First-principles data

Compound; Space group; Case; Method; Remark; Result
rutile TiO2; #136; substitutional rhenium on the titanium site, 1 in 16; MS0; -; "total magnetization of the cell 3 Bohr magnetons; largest atomic spin magnetic moment 2.144 Bohr magnetons"
TiZn2O4; #227; neutral titanium vacancy defect, 28-atom cell; MS-B86bl; -; "total magnetization of the cell 4 Bohr magnetons; largest atomic spin magnetic moment 0.628 Bohr magnetons"
BaH2TeO2F4; #31; substitutional bismuth on the tellurium site, 1 in 4; LDA; -; "total magnetization of the cell 1 Bohr magnetons; largest atomic spin magnetic moment 0.193 Bohr magnetons"
quadruple perovskite Mn4Cu3CaO12; #204; substitutional iron on the manganese site, 25% Fe; PBEsol+U; -; "total magnetization of the cell 16 Bohr magnetons; largest atomic spin magnetic moment 4.158 Bohr magnetons"
RbHS; #160; neutral rubidium self-interstitial, 36-atom cell; optPBE-vdW; doubtful: the moment doesn't fit the electron count, so bands are partly filled on this k-mesh; "total magnetization of the cell 0.749 Bohr magnetons; largest atomic spin magnetic moment 0.082 Bohr magnetons"
TlKCl2; #166; neutral chlorine self-interstitial, 28-atom cell; r2SCAN; -; "total magnetization of the cell 1 Bohr magnetons; largest atomic spin magnetic moment 0.172 Bohr magnetons"
PtSnO4; -; neutral tin vacancy defect in a sheet, 36-atom cell; r²SCAN+D3(BJ)-ATM; -; "total magnetization of the cell 4 Bohr magnetons; largest atomic spin magnetic moment 0.409 Bohr magnetons"
β-MgMoO4; C2/m; P substituting for Mg (site 2 of 2), 1 in 4; PBEsol; -; "total magnetization of the cell 1 Bohr magnetons; largest atomic spin magnetic moment 0.194 Bohr magnetons"
NiNaAsO4; #2; neutral arsenic vacancy defect, 42-atom cell; r2SCAN; -; "total magnetization of the cell 13 Bohr magnetons; largest atomic spin magnetic moment 1.722 Bohr magnetons"
AlAgSe2; #84; substitutional silicon on the aluminum site, 1 in 8; PBEsol; -; "total magnetization of the cell 1 Bohr magnetons; largest atomic spin magnetic moment 0.200 Bohr magnetons"
Ni5LiCs4S8; #8; far pair; r²SCAN+rVV10; doubtful; total magnetization of the cell 1.974 Bohr magnetons
BaHSI; P63mc; neutral H vacancy, 32-atom cell; PBEsol+SOC; -; "total magnetization of the cell 0.995 Bohr magnetons; magnitude of the largest atomic orbital magnetic moment 0.005 Bohr magnetons"
triclinic WCuO4; -; substitutional hafnium on the copper site, 1 in 4; r2SCAN; "not the ground state; doubtful: two programs disagree under PBEsol"; total magnetization of the cell 1 Bohr magnetons
cristobalite-type GeO2; #92; substitutional antimony on the germanium site, 1 in 8; OFR2; -; "total magnetization of the cell 1 Bohr magnetons; largest atomic spin magnetic moment 0.224 Bohr magnetons"
Zn3NaKO4; #8; neutral sodium-on-zinc antisite defect (site 2 of 3), 27-atom cell; r2SCAN; -; "total magnetization of the cell 0.971 Bohr magnetons; largest atomic spin magnetic moment 0.288 Bohr magnetons"
CuC2N3; Cmcm; Al substituting for C, 1 in 12; MS0; -; "total magnetization of the cell 1 Bohr magnetons; largest atomic spin magnetic moment 0.224 Bohr magnetons"